With r2SCAN-D4//ωB97X-D3(BJ), we obtain for the reactant complex of the gas-phase ligand exchange NbCp(CO)4 + AlH3 → NbH(CO)4 + AlH2Cp (spin-zero state) (remark: not checked against measurements) an enthalpy at 298 K with respect to the infinitely separated reactants of -41.4 kJ mol⁻¹.
With r2SCAN-D4//ωB97X-D3(BJ), we obtain for the reactant complex of the gas-phase ligand exchange Nb((CH3)3CN)(N(CH3)2)3 + Zn(C2H5)2 → Nb((CH3)3CN)(N(CH3)2)2(C2H5) + Zn(N(CH3)2)(C2H5) (singlet) (remark: not checked against measurements) an enthalpy at 298 K with respect to the infinitely separated reactants of -47.9 kJ mol⁻¹.
Calculations on the reactant complex of the gas-phase protonolysis Ni(acac)2 + CH3CH(CH3)OH → Ni(CH3CH(CH3)O)(acac) + Hacac (triplet; Hacac: acetylacetone (enol), acac: acetylacetonate) with PBE0-D3(BJ)//ωB97X-D3(BJ) (ωB97X-V for some structures) (remark: not checked against measurements; a ground state's spin is unsure) yield an enthalpy at 298 K with respect to the infinitely separated reactants of -57.4 kJ mol⁻¹.
Calculations on the reactant complex of the gas-phase ligand exchange Ti(CH3CH(CH3)O)4 + Al(CH3)3 → Ti(CH3CH(CH3)O)3(CH3) + Al(CH3CH(CH3)O)(CH3)2 (singlet) with ωB97M-V//ωB97X-D3(BJ) (remark: not checked against measurements) yield an enthalpy at 298 K with respect to the infinitely separated reactants of -110.5 kJ mol⁻¹.
Calculations on the entrance-channel complex of the gas-phase Ga(C2H5)(CH3)2 + Al(CH3)3 → Ga(CH3)3 + Al(C2H5)(CH3)2 exchange reaction (spin-zero state) with ωB97M-V//ωB97X-D3(BJ) (remark: not checked against measurements) yield an enthalpy at 298 K with respect to the infinitely separated reactants of -60.7 kJ mol⁻¹.
With PW6B95-D3(BJ)//ωB97X-D3(BJ), we obtain for the reactant complex of the gas-phase abstraction Ir(Me-amd)(CO)2 + NH2 → Ir(CH3NC(CH3)NCH2)(CO)2 + NH3 (doublet; Me-amd: N,N'-dimethylacetamidinate) (remark: not checked against measurements) an enthalpy at 298 K with respect to the infinitely separated reactants of -40.5 kJ mol⁻¹.
With PBE0-D3(BJ)//ωB97X-D3(BJ), we obtain for the reactant complex of the gas-phase abstraction Ru(CH2CHCH2)2(cod) + H → Ru(cyclo[CH2CH2CHCHCH2CHCHCH])(CH2CHCH2)2 + H2 (doublet; cod: 1,5-cyclooctadiene) (remark: not checked against measurements) an enthalpy at 298 K with respect to the infinitely separated reactants of -68.1 kJ mol⁻¹.
With ωB97M-V//ωB97X-D3(BJ), we obtain for the W(NH2)Cl5···NH3 precursor complex on the gas-phase protolysis pathway to W(NH2)2Cl4 + HCl (spin-zero state) (remark: not checked against measurements) an enthalpy at 298 K with respect to the infinitely separated reactants of -63.1 kJ mol⁻¹.
Calculations on the reactant complex of the gas-phase ligand exchange TaH3Cp2 + Zn(C2H5)2 → TaH2(C2H5)Cp2 + ZnH(C2H5) (spin-zero state) with PW6B95-D3(BJ)//ωB97X-D3(BJ) (remark: not checked against measurements) yield an enthalpy at 298 K with respect to the infinitely separated reactants of -51.4 kJ mol⁻¹.
Calculations on the Zr(OH)2F2···H2O precursor complex on the gas-phase protolysis pathway to Zr(OH)3F + HF (spin-zero state) with ωB97M-V//ωB97X-D3(BJ) (remark: not checked against measurements) yield an enthalpy at 298 K with respect to the infinitely separated reactants of -57.5 kJ mol⁻¹.
Calculations on the product-complex minimum on the gas-phase potential energy surface for the protolysis PtH3F3 + H2 → PtH4F2 + HF (S = 1) with ωB97M-V//ωB97X-D3(BJ) (remark: not checked against measurements; a species has a lower, rearranged form; strong spin-orbit coupling is left out) yield an enthalpy at 298 K with respect to the infinitely separated reactants of -142.3 kJ mol⁻¹.
With PBE0-D3(BJ)//ωB97X-D3(BJ), we obtain for a ligand-exchange intermediate for GaF3(g) + SnCl4(g) → GaClF2(g) + SnCl3F(g) (singlet spin state, old bonds retained alongside the new) (remark: not checked against measurements) an enthalpy at 298 K with respect to the infinitely separated reactants of -71.6 kJ mol⁻¹.
Calculations on the reactant complex of the gas-phase abstraction Al(C2H5)3 + H → Al(CH3CH)(C2H5)2 + H2 (doublet) with PBE0-D3(BJ)//ωB97X-D3(BJ) (remark: not checked against measurements) yield an enthalpy at 298 K with respect to the infinitely separated reactants of -74.0 kJ mol⁻¹.
Calculations on the Ti(CH3O)2F2···CH3OH precursor complex on the gas-phase protolysis pathway to Ti(CH3O)3F + HF (spin-zero state) with PBE0-D3(BJ)//ωB97X-D3(BJ) (remark: not checked against measurements) yield an enthalpy at 298 K with respect to the infinitely separated reactants of -39.9 kJ mol⁻¹.
Calculations on an intermediate of the gas-phase ligand exchange Ta((CH3)3CN)(N(CH3)2)3 + Al(CH3)2Cl → Ta((CH3)3CN)(N(CH3)2)2Cl + Al(N(CH3)2)(CH3)2 (singlet spin state, old bonds retained alongside the new) with PBE0-D3(BJ)//ωB97X-D3(BJ) (remark: not checked against measurements) yield an enthalpy at 298 K with respect to the infinitely separated reactants of -142.7 kJ mol⁻¹.
With PW6B95-D3(BJ)//ωB97X-D3(BJ), we obtain for an intermediate of the gas-phase ligand exchange Ti(CH3)2Cp2 + AlH3 → TiH(CH3)2Cp + AlH2Cp (singlet spin state, old bonds retained alongside the new) (remark: not checked against measurements) an enthalpy at 298 K with respect to the infinitely separated reactants of -7.2 kJ mol⁻¹.
With ωB97M-V//ωB97X-D3(BJ), we obtain for the reactant complex of the gas-phase oxidative addition Rh(C2H4)(acac) + HF → RhH(C2H4)(acac)F (singlet; acac: acetylacetonate) (remark: not checked against measurements) an enthalpy at 298 K with respect to the infinitely separated reactants of -57.6 kJ mol⁻¹.
With PBE0-D3(BJ)//ωB97X-D3(BJ), we obtain for the product complex of the gas-phase protolysis TaH3Cp2 + N2H4 → TaH3(NH2NH)Cp + CpH (spin-zero state) (remark: not checked against measurements) an enthalpy at 298 K with respect to the infinitely separated reactants of 73.7 kJ mol⁻¹.
Calculations on an intermediate of the gas-phase ligand exchange Zr(CH3)F3 + Al(CH3)3 → Zr(CH3)2F2 + Al(CH3)2F (singlet, with both the old and the new bonds, off the path) with ωB97M-V//ωB97X-D3(BJ) (remark: not checked against measurements) yield an enthalpy at 298 K with respect to the infinitely separated reactants of -81.2 kJ mol⁻¹.
With PW6B95-D3(BJ)//ωB97X-D3(BJ), we obtain for the product complex of the gas-phase protolysis WH3(O)F + H2 → WH4(O) + HF (singlet) (remark: not checked against measurements) an enthalpy at 298 K with respect to the infinitely separated reactants of 133.9 kJ mol⁻¹.
Calculations on the MoF5···N2H4 precursor complex on the gas-phase protolysis pathway to Mo(NH2NH)F4 + HF (doublet state) with PBE0-D3(BJ)//ωB97X-D3(BJ) (remark: not checked against measurements) yield an enthalpy at 298 K with respect to the infinitely separated reactants of -137.9 kJ mol⁻¹.
With PW6B95-D3(BJ)//ωB97X-D3(BJ), we obtain for the reactant complex of the gas-phase abstraction Si(CH3)3(N(CH3)2) + Cl → Si(CH3)3(N(CH2)(CH3)) + HCl (doublet state) (remark: not checked against measurements) an enthalpy at 298 K with respect to the infinitely separated reactants of -106.3 kJ mol⁻¹.
Calculations on the product complex (PC) for the ligand exchange InH2F(g) + AlH3(g) → InH3(g) + AlH2F(g) (spin-zero state) with PW6B95-D3(BJ)//ωB97X-D3(BJ) (remark: not checked against measurements) yield an enthalpy at 298 K with respect to the infinitely separated reactants of -216.6 kJ mol⁻¹.
With PW6B95-D3(BJ)//ωB97X-D3(BJ), we obtain for the reactant-complex minimum on the gas-phase potential energy surface for the silylation RuF5 + SiH2Cl2 → Ru(SiHCl2)F4 + HF (S = 3/2) (remark: not checked against measurements) an enthalpy at 298 K with respect to the infinitely separated reactants of -83.8 kJ mol⁻¹.